According to LAK on r²SCAN geometries, a Ga atom (bonded to 4 O; 2.89 Å from the defect) at an O vacancy holding one H (charge +1; as H on metal; the missing O was bonded to 2 In, 1 Ga and 1 Zn; nearest metals In at 2.0 Å, Zn at 2.2 Å, In at 2.8 Å, Ga at 3.3 Å and Ga at 3.5 Å) in amorphous InGaZnO4 (cooled at 270 K/ps) (remark: such values missed their lab check; a learned potential made the glass; includes a lasting rearrangement of the glass) has a C_Q(⁷¹Ga) of 9.9 MHz. At the PBEsol level, wz-AlN:Mg,Ti with 8.33% Mg and 8.33% Ti as percentages of all cation sites ((0001) film, +2% biaxial strain, one Al₄₀Mg₄Ti₄N₄₈ SQS) (remark: not checked against measurements) shows a lattice parameter a of 3.219 angstrom and a cell parameter c of 4.896 angstrom. At the r²SCAN+rVV10//rev-vdW-DF2 level, CCC* dissociation into C2* and C* on the Si-terminated Mo₅Si₃(110) surface (remark: not checked against measurements) shows a reaction energy relative to isolated adsorbed species, without coadsorbate interactions of 1.36 eV. According to RPBE on rescaled rev-vdW-DF2 geometries, Ag in place of one Al atom 5.8 Å below the Al-terminated RuAl(100) surface (remark: the same calculation in rev-vdW-DF2 missed its lab check on pure metals) has a reaction energy ΔE for host + Ag(s) → Ag-substituted host + Al(s) of 3.45 eV. At the ωB97M-V/SMD//B3LYP-D4 level, the aqueous cleavage of the Si-O bond of SiF3-OSi(NH2)3 (a cluster model of silicon oxynitride) by water (3 further explicit waters, in pure water, associative path) (remark: this method missed its lab check; the change with temperature is unreliable; a lower path may exist) shows a ΔG‡(80 °C, largest rise from reactants or any earlier minimum) of 57.4 kJ/mol, a log10 of the pseudo-first-order Eyring rate constant per bond in s⁻¹ at 80 °C in pure water of 4.4, a ΔG‡(160 °C, largest rise from reactants or any earlier minimum) of 58.7 kJ/mol and a log10 of the pseudo-first-order Eyring rate constant per bond in s⁻¹ at 160 °C in pure water of 5.9. According to r2SCAN, C replacing Si at the (101) twin boundary in NiSi with the MnP structure (substitutional at a Si site 2.6 Å from the GB plane, one solute per 1.01 nm²) (remark: not checked against measurements) has a bulk-to-segregation-site energy difference for the solute, substitutional in bulk NiSi as reference (negative = exothermic segregation) of -0.21 eV. At the r²SCAN with HSE06 band edges level, interstitial Si in triclinic HfO₄Zr in P1̄, triclinic (atomically ordered alloy, each species in equilibrium with its pure elemental phase) (remark: a lower state may be missing; an unsure finite-size correction; not checked against measurements) shows a formation energy (EF = Eg/2) of 0.35 eV and an equilibrium charge state for a mid-gap Fermi level of 4 e. At the rev-vdW-DF2//r²SCAN+rVV10 level, the etch step (*O)GeF3 + HCl(g) → *OH + GeClF3(g) (HCl breaking the last Ge-O back bond; once the site has reacted with 2 HF; Ge in place of the reacting Si atom; the site also has a dative bond to *OH) on hydroxylated α-cristobalite SiO₂(101) (4.9 OH/nm², single silanols) (1.63 nm² supercell) (remark: not checked against measurements; a better way to the gas may need less) shows a desorption energy E_des of the volatile product of 0.45 eV.